Simulation summary

## SnS2 (tin sulfide), two-dimensional crystal, bilayer, 0° twist, S atop Sn
PBE+D3(BJ) results
interlayer binding energy E_b of the two sheets: 0.282 J/m2

## GaSe (gallium selenide), two-dimensional crystal, 2L, θ = 180°, Se-over-hollow registry
revPBE+D3(BJ) results
interlayer binding energy E_b of the two sheets: 0.479 J/m2